First-principles data

According to DD-r²SCAN + one-dimensional multiphonon theory with HSE06 coupling, a vacancy of In next to interstitial H in InGaZnO4 (space group P2/m) (with its cations ordered, on the In site with 6 O neighbours at a mean 2.19 Å, net spin 1 μB at charge -1 and 0 μB at charge -2) (remark: such values missed their lab check badly, and real capture can be far faster) has a direct multiphonon capture cross-section at 300 K (electron capture at charge -1) of 5.1e-19 cm². According to HSE06 on r²SCAN geometries, an O atom (bonded to 3 Ga; 3.60 Å from the defect) at an O vacancy holding one H (charge +1; as H on metal; the missing O was bonded to 2 Ga and 1 Zn; nearest metals Ga at 1.8 Å, Ga at 2.2 Å, Zn at 2.4 Å, Ga at 2.9 Å and Ga at 3.1 Å) in amorphous Ga-Zn oxide (Ga:Zn = 5:1) (remark: such values missed their lab check; a learned potential made the glass) has a quadrupole coupling C_Q of ¹⁷O of 5.95 MHz. According to r²SCAN+rVV10 with HSE06 band edges, interstitial O in galena (PbS) (space group Fm-3m) (remark: a lower state may be missing; spin-orbit coupling matters here, and is left out; this method missed its lab check) has a transition level above valence band (0/-2) of 0.23 eV and a transition level below conduction band (0/-2) of 0.57 eV. At the hybrid DFT (HSE06) level, substitutional bismuth on the gallium site in zinc-blende GaAs (spin magnetic moments of 1 and 0 μB in charge states +1 and 0, respectively) (remark: such values missed their lab check) shows an emission width at 0 K (electron capture at charge +1) of 0.11 eV and an emission width at 0 K (hole capture at charge 0) of 0.11 eV. At the r²SCAN+rVV10 level, polar orthorhombic (Pca21) Hf0.5Zr0.5O2 with Sn on 6.25% of the cation sites (clamped to the polar phase's (001) plane at -2% biaxial strain, in its own lowest orientation, one quasi-random Hf15Zr15Sn2O64 cell) shows an effective coordination number of Sn of 6.4, a mean bond length of Sn of 2.110 Å, an effective coordination number of Hf of 6.7, a mean bond length of Hf of 2.131 Å, an effective coordination number of Zr of 6.7 and a mean bond length of Zr of 2.144 Å. At the PW6B95-D3(BJ)//ωB97X-D3(BJ) level, an intermediate of the gas-phase oxidative addition Ru(chd)(CO)2 + PH3 → RuH(PH2)(chd)(CO)2 (singlet, with both the old and the new bonds; chd: 1,3-cyclohexadiene) (remark: not checked against measurements) shows an enthalpy at 298 K relative to the separated reactants of -61.1 kJ/mol. At the r²SCAN+rVV10 level, a single Co adatom on two layers of pseudomorphic Ag on Ru(0001) (remark: not checked against measurements; a lower site may have been missed; the adatom is metastable, as it's lower once it enters or rearranges the surface; it may sink or react before it hops; the adatom is partly embedded, or the surface buckles under it; probably depends on the cell's size; the added element's arrangement is assumed) shows a barrier for exchange with a surface atom of 0.623 eV. At the PBEsol on rescaled r²SCAN geometries level, a free-standing (101) slab, 1.27 nm thick, of tetragonal Al3 Os2 (space group I4/mmm, no. 139) (21-layer slab, Al-terminated on both sides, outermost Al–Al interlayer spacing 0.59 Å before relaxation) (remark: not checked against measurements) shows an excess energy over the bulk crystal (0 K, surplus atoms referred to Al metal) of 0.255 eV/atom and an excess energy per nominal surface area (0 K, surplus atoms referred to Al metal) of 1.91 J/m². At the rev-vdW-DF2 level, SiH<sub>3</sub>SiH<sub>2</sub>SiH<sub>2</sub>* → SiH<sub>3</sub>SiH<sub>2</sub>* + SiH<sub>2</sub>* on the Ni/Si-terminated NiSi(010) surface (b < a < c) (remark: this method missed its lab check; an adsorbate has partly split; the barrier may be far too high, as the path may not begin at the reactant's lowest pose) shows an activation barrier from the adsorbed reactant of 0.71 eV. At the DFT (r2SCAN) level, crystalline Si<sub>3</sub>Ge (P-4m2) with 3.8×10²⁰ cm⁻³ of N impurities at 1.04% Si-site occupancy (ordered alloy, periodic charge-neutral dopants, site bordering 4 Si, lattice of the undoped alloy from r2SCAN, site point group m, no spin-orbit coupling) (remark: not checked against measurements; another form is close in energy, and other methods may prefer it) shows an energy of the conduction valley at 0.33 of the way from Γ to Z relative to the band edge (undoped host) of 0.189 eV. At the r²SCAN+rVV10 level, the reaction GaCl3(g) + H* → GaCl2* + HCl(g) (exchange with a surface group; the molecule's Cl atom bonds to the surface group's H atom, and the rest of the molecule stays on the surface) at a surface N adatom on H-covered AlN(0001)-2×2 with N adatoms (1.00 nm² cell) shows a zero-point correction to the adsorption energy before reaction of 0.03 eV and a zero-point correction to the reaction energy (from the separated reactants to the separated products) of -0.13 eV. According to hybrid DFT (HSE06), the complex formed by substitutional zirconium on the aluminum site and substitutional chlorine on the oxygen site in sapphire (Al<sub>2</sub>O<sub>3</sub>) (charge 0, spin 1, about C1 symmetry, nucleus: O with 3 Al at 1.79 to 1.90 Å and 1 Zr at 2.11 Å, 2.11 Å from the atom with the most spin) (remark: the ground state is unsure) has an isotropic ¹⁷O hyperfine coupling a of 0.25 MHz, an axial ¹⁷O hyperfine coupling b (A∥ = a + 2b) of -2.88 MHz, a quadrupole coupling eQVzz/h of ¹⁷O of 2.27 MHz, a field-gradient asymmetry η of 0.66, a net spin on the atom (in its Voronoi cell) of 0.088 electrons and a net p spin on the atom (in its PAW sphere) of 0.018 electrons. At the ωB97M-V//ωB97X-D3(BJ) level, the gas-phase dissociation MoCl4(thf)2⁻ → MoCl3(thf)2⁻ + Cl (thf: tetrahydrofuran) (remark: not checked against measurements) shows a dissociation energy at 0 K of 4.29 eV. At the hybrid DFT (HSE06) level, In replacing P near the interface of Al<sub>2</sub>O<sub>3</sub> on In-terminated InP(001) (1.1 Å into the InP from interface 2, the lower cation-terminated (001) face of InP against Al2O3, at a site bonded to 4 In) (remark: one site in one model; this method missed its lab check) shows an isotropic In-115 hyperfine coupling of the atom with the most spin (charge state +3) of 2517.5 MHz. At the PBEsol ΔSCF on r²SCAN+rVV10 geometries level, a Si atom (bonded to 2 H and 2 Cl, and to 2 O of the surface) of intact adsorbed SiH2Cl2 on hydroxylated monoclinic ZrO<sub>2</sub>(-111) surface (4.5 bridging OH/nm²) (adsorption density 0.75 nm⁻²) (remark: its lab check passed, but had no case like this; at best metastable, as a reacted form is lower; a bond of the surface opens) shows a core-level Si 2p3/2 binding energy (from the vacuum level of the adsorbate-free surface, calibrated to one measured line) of 106.11 eV. At the LAK on r²SCAN geometries level, an H atom (neighbours Ga at 1.63 Å (which has 3 O), Ga at 1.83 Å (4 O); nearest O at 2.41 and 2.46 Å) at interstitial H (charge -1; as H on metal; nearest metals Ga at 1.6 Å, Ga at 1.8 Å, Ga at 3.3 Å, Ga at 3.3 Å and Ga at 3.4 Å) in am-Ga<sub>2</sub>O<sub>3</sub> (remark: such values missed their lab check, which had only other elements; a learned potential made the glass; usually not the lowest form at this charge) shows a quadrupole coupling C_Q of ²H of 0.083 MHz and a field-gradient asymmetry η of 0.20.